Calculated properties

1. amorphous-phase VN, spin polarization off, neighbour list from summed covalent radii with a 0.45 Å margin: r²SCAN (remark: a learned potential made the glass) mean N-V distance 2.02 Å, mean V-V distance 2.93 Å